When free-electron attachment to gas-phase Ag(PF3) producing the atomic silver anion and neutral PF3 is calculated with ωB97M-V//ωB97X-D3(BJ) (remark: not checked against measurements), the thermochemical threshold energy at 0 K is -1.04 eV.
When the Mo-Mo contact between bcc (110) faces with interfacial S at 12.5 at/nm² (bottom-to-top order, close-packed directions parallel) is calculated with PBEsol + Landauer transport (remark: the same calculation in r2SCAN missed its lab check on sharp joins of pure metals; an idealized interface), the specific resistance is 1.91 fΩ m², the mean electron reflection probability is 69.6 % and the Landauer conductance per area is 0.3636 ×10¹⁵ S/m².
When the transformation of H2O plus SiH(SiH3)2(OSiH3) into Si(OH)(SiH3)2(OSiH3) plus H2 under aqueous conditions (pure water as a continuum only, non-dissociated solutes at 1 mol/L) is calculated with LC-ωPBE-D3(BJ)/SMD//B3LYP-D4 (remark: checked against only a few measurements), the Gibbs energy of reaction at 25 °C is -69.0 kJ/mol.
When a single Sb-for-Si substitution 2.5 Å under the mixed Ni–Si termination of NiSi(111) (b < a < c setting) is calculated with rev-vdW-DF2, the height of Sb above the clean surface's top atoms is -2.31 Å, the displacement of Sb from the lattice site is 0.17 Å, the distance from Sb to the nearest Ni is 2.43 Å, the distance from Sb to the nearest Si is 2.83 Å, the Bader charge of Sb is 0.42 e and the largest displacement of a host atom is 0.37 Å.
We ran harmonic transition-state theory on rev-vdW-DF2 on the H-transfer step from adsorbed CH3CH2CH2CH3 to the W(110) surface, CH3CH2CH2CH3* → CH3CH2CH2CH2* + H* (remark: this method missed its lab check on barriers) and found that its log10 of the forward rate constant in s⁻¹ (200 °C) is 6.7, its log10 of the forward rate constant in s⁻¹ (300 °C) is 7.6, its log10 of the forward rate constant in s⁻¹ (400 °C) is 8.3, its log10 of the backward rate constant in s⁻¹ (300 °C, per site at unit coverages) is 0.7 and its log10 of the reaction probability per collision from the gas (300 °C) is -4.0.
We ran optB88-vdW//r2SCAN+rVV10 on HfCl4 adsorbed on a full inhibitor layer of butylphosphonic acid (bound by BuPO3H2 + OH* → PC4H10O3* + H2O; 3.4 per nm²) on amorphous SiO2 with 4.1 OH per 100 Å² of surface (in-plane cell area 1.45 nm²) (remark: not checked against measurements; includes a rearrangement of the surface; one patch of a glass that a learned potential made; the slab has a lower form) and found that its molecular adsorption energy (negative if bound) is -1.96 eV.
When gaseous Y(NH2)3 (name: triamidoyttrium) is calculated with binary-encounter-Bethe (BEB) theory on Hartree-Fock orbitals with an ωB97M-V threshold (remark: not checked against measurements; Hartree-Fock's electronic state may differ from DFT's), the peak total electron-impact ionization cross section is 12.6 Å² and the electron energy at the peak of the ionization cross section is 75 eV.
We ran HSE06 (partly with r2SCAN force constants) + T-matrix on lead incorporated on the silicon sublattice in zincblende Ge0.5Si0.5 (ordered model, charge q = 0) (remark: not checked against measurements; the real, disordered material conducts heat much less well) and found that its resonant phonon-scattering frequency is 1.7 THz.
We ran DD-r2SCAN on a gallium vacancy in β-gallium oxide (C2/m, no. 12) (4-fold O-coordinated Ga site, mean distance 1.84 Å, total magnetic moment 2 μB for q = +1 and 1 μB for q = 0) (remark: the same atoms are lower as another defect; one charge is never the lowest (negative U); from an extrapolated curve; such barriers missed their lab check, and real ones can be far lower) and found that its classical capture barrier from the configuration-coordinate curves (electron capture at charge +1) is 0.54 eV.
When the F-transfer step from adsorbed BH2F to the Rh(111) surface, BH2F* → BH2* + F* is calculated with rev-vdW-DF2 (remark: not checked against measurements), the reaction energy (each species adsorbed separately) is -0.65 eV.
We ran PBEsol on HSE06 geometries on N on O's site in wurtzite ZnO (P63mc) (charge 0, spin 1/2, about Cs symmetry, nucleus: Zn with 3 O at 1.95 to 1.99 Å and 1 N at 1.98 Å, 1.98 Å from the atom with the most spin, mean of 2 alike) (remark: its structure isn't quite that of the measured centre) and found that its quadrupole coupling eQVzz/h of ⁶⁷Zn is 6.43 MHz and its net spin on the atom (in its Voronoi cell) is 0.041 electrons.
We ran ωB97M-V//r2SCAN+rVV10 on the reaction O-H* + MoO2Cl2 → O-MoO2Cl* + HCl at a full inhibitor layer of butylamine (bound by BuNH2 + OH* → C4H10N* + H2O; 3.6 per nm²), less one molecule per cell, on amorphous Al2O3 with 7.2 OH per 100 Å² of surface (in-plane cell area 1.11 nm²) (remark: not checked against measurements; an unconfirmed saddle; one patch of a glass that a learned potential made; the slab has a lower form) and found that its transition-state energy (relative to the separated reactants) is -0.46 eV and its activation barrier (from the adsorbed state) is 0.85 eV.
When an O atom (bonded to 1 In, 1 Ga and 2 Zn; 3.73 Å from the defect) at interstitial H (charge -1; as a hydroxyl; nearest metals Zn at 2.3 Å, Zn at 2.5 Å, In at 2.6 Å, In at 2.6 Å and Ga at 3.0 Å) in amorphous InGaZnO4 (cooled at 3 K/ps) is calculated with HSE06 on r2SCAN geometries (remark: such values missed their lab check; a learned potential made the glass; it may ionize in a larger cell; metals trap two of the electrons, and in HSE06 such forms are almost never as stable as charge +1), the quadrupole coupling C_Q of ¹⁷O is -3.81 MHz.
When SiCl3CH3* on the Ni-terminated δ-Ni2Si(100) surface (axes b < a < c) is calculated with r2SCAN+rVV10//rev-vdW-DF2 (remark: the same calculation in rev-vdW-DF2 missed its lab check on binding energies), the harmonic free energy of adsorption at 10 Pa (200 °C) is 0.01 eV, the harmonic free energy of adsorption at 10 Pa (300 °C) is 0.26 eV and the harmonic free energy of adsorption at 10 Pa (400 °C) is 0.51 eV.
When tetragonal (P42/nmc) ZrO2 with Al on 12.5% of the cation sites and F on 6.25% of the anion sites (stress-free, one quasi-random Zr28Al4O60F4 cell) is calculated with r2SCAN+rVV10, the effective coordination number of Al is 4.8, the mean bond length of Al is 1.857 Å, the effective coordination number of Zr is 6.4, the mean bond length of Zr is 2.135 Å, the effective coordination number of O is 3.0 and the mean bond length of O is 2.088 Å.
When the gas-phase dissociative ionization e⁻ + RuHF3 → RuF3⁺ + H + 2 e⁻ is calculated with PBE0-D3(BJ)//ωB97X-D3(BJ) (remark: not checked against measurements; a ground state's spin is unsure), the thermochemical threshold energy at 0 K is 12.74 eV.
When the reaction Ru(chd)(CO)3 → Ru(chd)(CO)2* + CO (Ru(chd)(CO)3 = tricarbonyl(1,3-cyclohexadiene)ruthenium) at a full inhibitor layer of butanal (bound by butanal → C4H8O*; 0.9 per nm²) on amorphous Si3N4 with 4.3 NH2 and 4.3 NH per nm² (1.16 nm² cell) is calculated with r2SCAN+rVV10 (remark: an unconfirmed saddle; one patch of a glass that a learned potential made; the slab has a lower form), the Bader charge of the reacting N atom at the transition state is -1.58 e, the Bader charge of the reacting Ru atom at the transition state is 0.82 e and the Bader charge of the reacting C atom at the transition state is 1.04 e.
We ran DFT (LDA) on zincblende AlN with 16.7% Yb cation substitution (cell and ions relaxed to zero stress, single Al40Yb8N48 SQS cell) (remark: not checked against measurements) and found that its lattice constant a is 4.463 Å.
We ran transition-state theory on CCSD(T)//PBE0-D3(BJ) on the gas-phase reaction Bi(NEtMe)3 → Bi(NHMe)(NEtMe)2 + C2H4 (remark: not checked against measurements) and found that its log10 of the high-pressure rate constant in s⁻¹ (200 °C) is -14.9, its log10 of the high-pressure rate constant in s⁻¹ (300 °C) is -10.0 and its log10 of the high-pressure rate constant in s⁻¹ (400 °C) is -6.5.
When the reaction PH2* → PH* + H* (decomposition of an adsorbed fragment; the group's H moves to a surface Si atom that is two bonds from its site, and its P atom bonds to a surface Si atom that is two bonds from its site) at the two atoms of one dimer (Si-PH2 and Si-H) on otherwise clean 2×1-reconstructed Si(001) under an in-plane strain of +3.0% (in-plane supercell area 2.51 nm²) is calculated with r2SCAN+rVV10 (remark: not checked against measurements; a bare dimer is flat rather than buckled in some state; on this stretched face a flat dimer may be lower), the reaction energy (to the product, at the best site found) is -0.65 eV.
When InCl3 adsorbed on the fluorinated m-HfO2(-111) surface with a surface F density of 18.3 nm⁻² (undissociated, 0.76 molecules/nm²) is calculated with ωB97M-V//r2SCAN+rVV10 (remark: not checked against measurements; partly dissociated, with a bond stretched by over 18%; counts from the monomer, though the vapour can be largely dimers; the surface is metastable, as it has a lower form; a bond of the surface opens), the adsorption energy (negative if bound) is -1.23 eV.
We ran one-shot HSE06 on r2SCAN+rVV10 orbitals and geometries on an unsupported 8-cation-layer (101) slab cleaved from ferroelectric o-ZrO2 (Pca21) (polar axis along c, 4 H2O adsorbed on each surface and 1 H⁺ transferred from the positive to the negative surface per 37 Å² cell) (remark: this method missed its lab check; some molecules are loosely bound and turn easily; sensitive to the arrangement of H; the k-mesh can miss a band edge) and found that its ionisation energy (from the bulk band edge, polarization's positive face) is 7.15 eV and its ionisation energy (from the bulk band edge, polarization's negative face) is 5.85 eV.
When an In atom (bonded to 5 O; 2.88 Å from the defect) at an O vacancy holding two H (charge +2; as one H on metal and a hydroxyl; the missing O was bonded to 2 In, 1 Ga and 1 Zn; nearest metals Ga at 1.8 Å, In at 2.2 Å, Zn at 2.5 Å, In at 2.5 Å and In at 3.6 Å) in amorphous 2:3:1 indium-gallium-zinc oxide is calculated with HSE06 on r2SCAN geometries (remark: such values missed their lab check, which had only other elements; a learned potential made the glass; the sign means little, as η is near 1), the quadrupole coupling C_Q of ¹¹⁵In is -80 MHz.
We ran LAK on r2SCAN geometries on an In atom (bonded to 5 O and 1 H; to 6 O without the defect; 2.29 Å from the defect) at an O vacancy holding two H (charge 0; as two H on metals; the missing O was bonded to 4 In; nearest metals In at 2.0 Å, In at 2.2 Å, In at 2.3 Å, In at 2.6 Å and In at 3.7 Å) in In2O3 (amorphous) (remark: such values missed their lab check, which had only other elements; a learned potential made the glass) and found that its quadrupole coupling C_Q of ¹¹⁵In is 264 MHz.